| Compound | Symmetry | System | Functional | Theoretical energy gap [eV] |
|---|---|---|---|---|
| Ta6NiPt3 | #38 | (100) plane strained biaxially by +1.5% | optB88-vdW | 0.00 |
| SnSi2 | #141 | (001) plane strained biaxially by -0.75% | r2SCANh | 0.72 |